{"formula": "cotunnite-type ZrO2", "sg": "Pnma", "xc": "MACE-MPA-0 (machine-learned potential)", "energy relative to the fluorite structure [meV/atom]": 20.77}